[r2SCAN meta-GGA] Y3Ni2Be2Si4 [Immm], spin-orbit: if heavy: logarithmic mean energy of the phonons that couple = 22.6 meV, product of λ and the phonons' mean square energy in r2SCAN, with any correction for spin-orbit coupling = 269 meV²
[r2SCAN meta-GGA] VRh3 [Pm-3m]: formation energy = -0.4 eV/atom
[r2SCAN meta-GGA] YMg2Si2 [P4/mmm], spin-orbit: if heavy: logarithmic mean energy of the phonons that couple in r2SCAN, with any correction for spin-orbit coupling = 19.8 meV, product of λ and the phonons' mean square energy in r2SCAN, with any correction for spin-orbit coupling = 192 meV²
[HSE06 hybrid DFT] triclinic Mo2OsTe4 [P-1, triclinic]: calculated band gap = 0.7 eV
[r2SCAN+rVV10] orthorhombic CdTlAsSe3 [Pmn21, orthorhombic], (111) face: surface energy = 0.3 J/m2
[AMSET without the carriers' screening of phonons (r2SCAN's bands fitted to HSE06's, with spin-orbit coupling)] cubic Th3Sb4 [I-43d, cubic], temperature: 600, bands: hse06, carriers: electrons, doping: 19: Seebeck coefficient with 10¹⁹ electrons per cm³ at 600 K by AMSET = -52 μV/K, peak power factor with electrons at 600 K by AMSET = 32.9 μW/(cm K²), peak power factor with electrons at 600 K by AMSET along the best axis = 32.9 μW/(cm K²), ratio of the best axis's peak power factor with electrons at 600 K by AMSET to the worst axis's at that doping = 1.0, peak figure of merit with electrons at 600 K for an assumed lattice = 0.45
[r2SCAN+rVV10] tetragonal In2TlRbSe4 [P4/nbm, tetragonal]: bulk modulus = 29 GPa
[r2SCAN+U] monoclinic Mo4BiLu7O24 [C2, monoclinic]: lattice thermal conductivity along a at 300 K by the Boltzmann equation in r2SCAN+U = 1.90 W/(m K), lattice thermal conductivity along b at 300 K by the Boltzmann equation in r2SCAN+U = 1.88 W/(m K), lattice thermal conductivity along c at 300 K by the Boltzmann equation in r2SCAN+U = 2.38 W/(m K), lattice thermal conductivity in its best direction at 300 K by the Boltzmann equation in r2SCAN+U = 2.57 W/(m K), free path beyond which half of the heat is carried at 300 K by the Boltzmann equation in r2SCAN+U = 21.4 nm, share of the heat-carrying phonons' scattering that is by four-phonon collisions at 300 K by the Boltzmann equation in r2SCAN+U = 7.5 %
[HSE06 hybrid DFT] rhombohedral K5AuC4N4 [R3m, rhombohedral]: calculated least direct gap = 3.14 eV
[r2SCAN, for one domain at 0 K] hexagonal SiC3 [P63mc, hexagonal]: size of the longitudinal piezoelectric coefficient d along c = 0.2 pC/N
[r2SCAN meta-GGA] rhombohedral Zr2HfSrN4 [R-3m, rhombohedral]: root-mean-square Fermi velocity = 7.30 10⁵ m/s, plasma frequency along a = 4.80 eV, plasma frequency along b = 4.80 eV, plasma frequency along c = 4.44 eV, ratio of the middle to the lowest plasma frequency = 1.1
[r2SCAN meta-GGA] YBO3 [R-3c]: electronic permittivity by r2SCAN = 3.18
[r2SCAN+U+rVV10] orthorhombic NaWO2F5 [Fmm2, orthorhombic]: net magnetic moment = 0.0 μB/atom
[r2SCAN meta-GGA] cubic Ga3In2La3O12 [Ia-3d, cubic], (100) face (remark: may be polar): surface energy = 1.8 J/m2
[DFT (PBEsol)] tetragonal Rh2SrB2 [I4/mmm, tetragonal]: shear modulus = 67 GPa, Young's modulus = 164 GPa
[r2SCAN meta-GGA] hexagonal BeHf4B7 [P-6m2, hexagonal]: net magnetic moment = 0.0 μB/atom